Computed values

orthorhombic MgCdSSe [Pmn21]; HSEsol; computed smallest direct gap: 2.283 eV
cubic Ba2InSbO6 [Fm-3m], Ga_{In} center, 1 out of 4; PBEsol; computed widest gap near the Fermi level: 0.754 eV; computed gap between filled and empty levels: 0.754 eV
tetragonal BaIn2Te4 [I422], Te_{In}^× center, 28 atoms per supercell; PBEsol (remark: doubtful: the moment doesn't fit the electron count, so bands are partly filled on this k-mesh); net spin moment of the cell: 0.611 μB; largest spin moment on one atom: 0.134 μB
tetragonal Li6S2Se(101) surface [I4/mmm], d_slab = 7.9 Å; vdW-DF; electron affinity: 1.43 eV
monoclinic GaAl3B2P6 [C2], Ge_{P} center (next to 2 Al and 2 B), 1 out of 18; r2SCAN+rVV10; net spin moment of the cell: 0.986 μB; largest spin moment on one atom: 0.145 μB
orthorhombic Ti2TaMoS8 [Imm2], V_{S}^× center (site 1 of 4), 24 atoms per supercell; HSE06+D3(BJ); density of states within about 0.4 eV of the Fermi level: 0.287 states/eV per atom
rhombohedral Mg2SbAsSe6 [R3]; r2SCAN+rVV10; onset of strong absorption (10 per μm): 1.996 eV; reflectance at 589 nm: 32.89 %; refractive index at 589 nm: 3.570; extinction coefficient at 589 nm: 0.627; refractive index at 193 nm: 2.299; extinction coefficient at 193 nm: 1.881
cubic TiV2Ir [F-43m], Nb_{V} center (next to 4 Ti and 4 V), 1 out of 16; HISS; density of states within about 0.4 eV of the Fermi level: 0.683 states/eV per atom
trigonal VSnS2Se2 [P-3m1], Sb_{Sn} center, 1 out of 4; r2SCAN+rVV10; density of states within about 0.4 eV of the Fermi level: 0.406 states/eV per atom; spin polarisation near the Fermi level: 67.21 %; net spin moment of the cell: 4.43 μB; largest spin moment on one atom: 1.422 μB
tetragonal Mg5ZnO6 [P4/mmm], Ag_{Zn} center, 1 out of 4; LDA; computed widest gap near the Fermi level: 1.613 eV; computed gap between filled and empty levels: 0.000 eV
MoPt2-type WPt2, Ca_{Pt} center, 25% Ca substitution; r2SCAN; density of states within about 0.4 eV of the Fermi level: 0.698 states/eV per atom
orthorhombic PtPd5Cu6(010) surface [Cmmm], d_slab = 12.6 Å; r2SCAN; surface energy: 1.66 J/m2
trigonal Hf3TiBi2P2(11-20) surface [P3m1], d_slab = 5.6 Å; GAM (remark: doubtful); density of states within about 0.2 eV of the Fermi level: 0.408 states/eV per atom
In2Al4PSb5 [P1], neutral Sb vacancy (site 1 of 5), 24-atom cell; r2SCAN; mean outward shift of the defect site's first shell of neighbours: -0.117 Å; largest shift of a host atom: 0.874 Å
Ni5Ge, (100) slab, thickness ~11 Å, Co replacing the outermost Ni atoms; r2SCAN; magnetic moment: 0.66 μB/atom
monoclinic Ti2Pd3 [C2/m], Cd_{Ti} center, 1 out of 12; HSE06 (remark: doubtful); substitution energy: 0.36 eV
monoclinic AgCuO2 [P21/c]; MACE-MPA-0 (machine-learned potential); formation energy: -0.46 eV/atom
K3Ta2BiO9 [P-3m1], W substituting for Ta, 1 in 4; mBEEF; net spin moment of the cell: 0.937 μB; largest spin moment on one atom: 0.231 μB
monoclinic SnSb3Te6 [Cm]; rVV10; lowest optical phonon at the zone centre (negative if imaginary): 31.76 cm⁻¹
Ta3WIr4 [Pmmm]; r2SCAN; density of states within about 0.4 eV of the Fermi level: 0.596 states/eV per atom
RuIr2Co2, (0001) slab, with a thickness of about 10 Å, orientation given in the ordered crystal's own axes; PBEsol+DMFT; computed band gap: 0.00 eV
orthorhombic WTi3O8 [Immm]; r2SCAN; magnetic moment: 0.16 μB/atom
BiSb5SeTe8 [Cm]; PET-MAD-S 1.6+D3(BJ) (machine-learned potential); formation energy: -0.18 eV/atom
monoclinic CaCr2O6 [C2/m], Sc_{Ca} center, 1 out of 4; PBEsol+U; computed widest gap near the Fermi level: 0.306 eV; computed gap between filled and empty levels: 0.000 eV